DFT results

Si2CGe (Cm), (010) slab, 6.9 Å film by PBEsol -> mean distance to the nearest neighbour 2.004 Å, distance between the film's outermost nuclei 6.932 Å, shortest distance between two atoms 1.799 Å
VO2, film, in (001) orientation,, about 7 Å thick, with Nb for the outermost V by PBE -> mean distance to the nearest neighbour 1.896 Å, height between the outermost atoms 5.949 Å, distance from a replaced site to the nearest atom of the rest of the film 1.875 Å